Computed values

Compound, Case, Theory, Remark, Result
dehydrated amorphous SiO2 surface exposing strained silicon atoms and bearing 1.4 free OH groups per square nanometer, "surface O atom (bonded to Si, and to Si of the adsorbate; 0.8 Å below the adsorbate-free surface's top heavy atom) beside reacted SiCl4 (split into Cl3Si (on O) and Cl (on Si)), coverage 0.69 per nm²", r²SCAN+rVV10, "one small patch, and a learned potential made the glass; the surface is metastable, as it has a lower form; other products may be lower", bond length O-Si 1.63 Å; bond length O-Si (to the adsorbate) 1.60 Å
amorphous InGaZnO4 of low density (5.24 g/cm³), "interstitial H (charge 0; as H on metal; nearest metals Zn at 1.7 Å, Zn at 1.8 Å, In at 3.0 Å, Zn at 3.1 Å and Ga at 3.5 Å)", HSE06 on r²SCAN geometries, not checked against measurements; a learned potential made the glass; the structure isn't a minimum in HSE06; this form is never the stable one in HSE06, "standard deviation of the whole ESR pattern from In, Ga and H hyperfine splittings 16.8 mT; standard deviation of the whole ESR pattern from In, Ga and H hyperfine splittings (without the nucleus that adds most) 7.0 mT; participation ratio of the spin (as a share of a cell of about 170 atoms) 0.043"
"W(NtBu)2(NMe2)2 adsorbed on Si(100)-(2×1), with one OH and one H on each dimer, and every OH on the same side of the row", "coverage 0.42 per nm², intact", ωB97M-V//r²SCAN+rVV10, not checked against measurements, adsorption energy (negative if bound) -0.96 eV
NMe3 adsorbed on bare Ru(0001), "coverage 0.99 per nm², intact", r²SCAN+rVV10, this method missed its lab check, adsorption energy (negative if bound) -1.54 eV
4-atom Fe cluster on the bare m-HfO2(-111) surface, "lowest form found, unreacted with the surface", HSE06+D3(BJ)//r²SCAN+rVV10, the same calculation in r2SCAN+rVV10 missed its lab check; rests on an intact structure that is metastable against reacting with the surface; the program warned about an electronic state, binding energy per atom against isolated adatoms (positive if bound) 0.53 eV